Computed values

At the WC level, NiPt3Cu8 (P-3m1, No. 164) shows a calculated band gap of 0.00 eV.

At the hybrid DFT (HSE06) level, Ag2CuGaF6 (C2/m, No. 12) (remark: doubtful: it relaxed to a cell whose proportions differ from the given one's by over 8%) shows a calculated band gap of 2.73 eV.